Computed values

crystal & system & method & remark & energy to split into adsorbed clusters of 3 and 3 atoms [eV] \\
\hline
Ni_6 on bare wz-ZnO(10$\bar{1}$0) & lowest-lying isomer found, unreacted with the support & r2SCAN+rVV10 & this method missed its lab check; rests on an intact structure that is metastable against reacting with the surface & 1.35 \\